DFT results

Zn2SnSe4 [P-42m], Zn_i⁰ defect, pure-element reservoirs, 28-atom supercell by PBEsol => defect formation energy -0.05 eV
DyCo2Si2 [I4/mmm] by HSE06 => density of states within about 0.2 eV of the Fermi level 0.234 states/eV per atom, spin polarisation near the Fermi level 0.84 %, largest spin moment on one atom 5.043 μB